Simulation summary

reaction Ru(C2H5)Cp(CO)2(g) + 14 H2O(g) → Ru(s) + 7 CO2(g) + 2 CO(g) + 19 H2(g) by ωB97M-V with measured sublimation enthalpies (remark: this method missed its lab check) -> enthalpy change of the reaction at 298 K 6.51 eV
reaction Co(CO)3(NO)(g) + Si2Cl6(g) + 4 H2(g) → CoSi2(s) + 3 CO(g) + 1/2 N2(g) + 6 HCl(g) + H2O(g) by ωB97M(2) with measured sublimation enthalpies and rev-vdW-DF2's formation energy of the solid (remark: the same calculation in ωB97M-V missed its lab check) -> enthalpy change of the reaction at 298 K 3.64 eV
reaction of Mo(C6H6)2(g) with 2 SiH2I2(g) to give MoSi2(s), C6H6(g), 3 C2H2(g) and 4 HI(g) by ωB97M(2) with measured sublimation enthalpies and rev-vdW-DF2's formation energy of the solid (remark: the same calculation in ωB97M-V missed its lab check) -> enthalpy change of the reaction at 298 K 5.97 eV
the reaction 2 NiCp(NO)(g) + 3 AlI3(g) + 21/2 H2(g) → Ni2Al3(s) + 2 CpH(g) + 2 NH3(g) + 2 H2O(g) + 9 HI(g) by ωB97M-V with measured sublimation enthalpies and rev-vdW-DF2's formation energy of the solid (remark: this method missed its lab check) -> enthalpy change of the reaction at 298 K -3.93 eV
reaction Ti(C6H6)2(g) + 3/2 SiH3Cl(g) → TiSi(s) + 2 C6H6(g) + 1/2 SiHCl3(g) + 2 H2(g) by ωB97M-V with measured sublimation enthalpies and rev-vdW-DF2's formation energy of the solid (remark: this method missed its lab check) -> enthalpy change of the reaction at 298 K -2.61 eV
reaction Ir(CH2CHCHCH2)Cp(g) + 1/2 CH3CH(CH3)OH(g) → Ir(s) + CpH(g) + CH2CHCHCH2(g) + 1/2 CH3C(CH3)O(g) by ωB97M(2) with measured sublimation enthalpies (remark: the same calculation in ωB97M-V missed its lab check) -> enthalpy change of the reaction at 298 K 0.88 eV
reaction Ni(CH2CHCH2)2(g) + 4 SiH3N(CH3)2(g) → NiSi2(s) + 2 SiH3CH2CHCH2(g) + 4 HN(CH3)2(g) + H2(g) by ωB97M-V with measured sublimation enthalpies and rev-vdW-DF2's formation energy of the solid (remark: this method missed its lab check) -> enthalpy change of the reaction at 298 K -1.96 eV
reaction 9 Cu(P(CH3)3)(acac)(g) + 13 Al(CH3)3(g) → Cu9Al4(s) + 9 Al(acac)(CH3)2(g) + 9 P(CH3)3(g) + 21 CH3(g), acac: acetylacetonate by CCSD(T) with measured sublimation enthalpies and rev-vdW-DF2's formation energy of the solid -> enthalpy change of the reaction at 298 K 13.82 eV
reaction 3 MoBr4(g) + 5 SiH3CH3(g) → Mo3Si(s) + 4 SiHBr3(g) + 11/2 H2(g) + 5 CH3(g) by CCSD(T) with measured sublimation enthalpies and rev-vdW-DF2's formation energy of the solid -> enthalpy change of the reaction at 298 K -0.64 eV
gas–solid reaction MoF6(g) + 3/2 Si2H6(g) → Mo(s) + 3 SiF2(g) + 9/2 H2(g), written per MoF6 molecule by ωB97M-V with measured sublimation enthalpies (remark: this method missed its lab check) -> enthalpy change of the reaction at 298 K -4.49 eV
W deposition via WBr5(g) + 5/8 Si2H6(g) → W(s) + 5/4 SiBr4(g) + 15/8 H2(g) by CCSD(T) with measured sublimation enthalpies -> enthalpy change of the reaction at 298 K -3.58 eV
reaction Cu(P(CH3)3)Cp(g) + 1/2 O2(g) + NH3(g) → Cu(s) + CpH(g) + P(CH3)3(g) + 1/2 N2(g) + H2O(g) by ωB97M(2) with measured sublimation enthalpies (remark: the same calculation in ωB97M-V missed its lab check) -> enthalpy change of the reaction at 298 K -1.66 eV
reaction TiCpCl3(g) + 7/4 Si2H6(g) → TiSi2(s) + 3/2 SiCl2(g) + 5/2 C2H2(g) + 21/4 H2(g) by ωB97M-V with measured sublimation enthalpies and rev-vdW-DF2's formation energy of the solid (remark: this method missed its lab check) -> enthalpy change of the reaction at 298 K 6.16 eV
the reaction Ru(acac)3(g) + 2 Al(CH3)3(g) → RuAl(s) + Al(acac)(CH3)2(g) + 5/2 CHCCCH(g) + 4 CO(g) + 21/2 H2(g), acac: acetylacetonate by ωB97M-V with measured sublimation enthalpies and rev-vdW-DF2's formation energy of the solid (remark: this method missed its lab check) -> enthalpy change of the reaction at 298 K 12.60 eV
reaction 2 Co(tmeda)Cl2(g) + 13 AlH3(N(CH3)3)(g) → Co2Al9(s) + 4 AlCl(g) + 13 N(CH3)3(g) + 4 C2H4(g) + 4 HCN(g) + 51/2 H2(g), tmeda: tetramethylethylenediamine by ωB97M(2) with measured sublimation enthalpies and rev-vdW-DF2's formation energy of the solid (remark: the same calculation in ωB97M-V missed its lab check) -> enthalpy change of the reaction at 298 K 11.58 eV
the reaction 5 Ti(C6H6)2(g) + 6 Si2Cl6(g) → Ti5Si3(s) + 10 C6H6(g) + 9 SiCl4(g) by ωB97M-V with measured sublimation enthalpies and rev-vdW-DF2's formation energy of the solid (remark: this method missed its lab check) -> enthalpy change of the reaction at 298 K -11.57 eV
reaction Co(tmeda)Cl2(g) + 2 SiH(CH3)3(g) → Co(s) + tmeda(g) + 2 SiCl(CH3)3(g) + H2(g), tmeda: tetramethylethylenediamine by ωB97M-V with measured sublimation enthalpies (remark: this method missed its lab check) -> enthalpy change of the reaction at 298 K -0.81 eV
reaction Pt(acac)2(g) + 3/4 CH3CH2OH(g) → Pt(s) + 7/4 Hacac(g) + 3/4 CH3CHO(g) + 3/8 C2H4(g) + 1/2 CO(g), Hacac: acetylacetone (enol), acac: acetylacetonate by ωB97M-V with measured sublimation enthalpies (remark: this method missed its lab check) -> enthalpy change of the reaction at 298 K -0.80 eV
reaction Ni(acac)2(g) + 23 O3(g) → Ni(s) + 10 CO2(g) + 23 O2(g) + 7 H2O(g), acac: acetylacetonate by CCSD(T) with measured sublimation enthalpies -> enthalpy change of the reaction at 298 K -86.22 eV
reaction Cu(hfac)(vtms)(g) + 2 Al(CH3CH(CH2)CH3)3(g) → CuAl2(s) + vtms(g) + 19/8 CH3C(CH2)CH3(g) + 13/2 CH2CCH2(g) + 2 H2O(g) + 6 HF(g), hfac: hexafluoroacetylacetonate, vtms: vinyltrimethylsilane, SiC5H12 by ωB97M-V with measured sublimation enthalpies and rev-vdW-DF2's formation energy of the solid (remark: this method missed its lab check) -> enthalpy change of the reaction at 298 K 11.99 eV
reaction 3 Ni(iPr-amd)2(g) + AlCl3(g) + 3/2 H2(g) → Ni3Al(s) + 3 HiPr-amd(g) + 3 CH3CHCH2(g) + 3 CH3CCH(g) + 3 CH3CN(g) + 3 HCl(g) + 3 NH3(g), HiPr-amd: N,N'-diisopropylacetamidine, iPr-amd: N,N'-diisopropylacetamidinate by ωB97M-V with measured sublimation enthalpies and rev-vdW-DF2's formation energy of the solid (remark: this method missed its lab check) -> enthalpy change of the reaction at 298 K 7.88 eV
the reaction 1/2 [RhCl(CO)2]2(g) + 1/4 [AlH(CH3)2]2(g) → Rh(s) + 1/2 Al(CH3)Cl2(g) + 2 CO(g) + 1/2 CH4(g) by ωB97M(2) with measured sublimation enthalpies (remark: the same calculation in ωB97M-V missed its lab check) -> enthalpy change of the reaction at 298 K -0.11 eV
reaction CoCp(CO)2(g) + 2 Al(C2H5)3(g) → CoAl(s) + AlCp(g) + 4 C2H4(g) + 2 C2H6(g) + 2 CO(g) + H2(g) by ωB97M(2) with measured sublimation enthalpies and rev-vdW-DF2's formation energy of the solid (remark: the same calculation in ωB97M-V missed its lab check) -> enthalpy change of the reaction at 298 K 4.35 eV
reaction W((CH3)3CN)2(N(CH3)2)2(g) + 3 SiH2Cl2(g) → WSi2(s) + 2 CH3C(CH2)CH3(g) + 2 CH3NCH2(g) + SiCl2(g) + 4 HCl(g) + 2 NH3(g) by ωB97M(2) with measured sublimation enthalpies and rev-vdW-DF2's formation energy of the solid (remark: the same calculation in ωB97M-V missed its lab check) -> enthalpy change of the reaction at 298 K 6.11 eV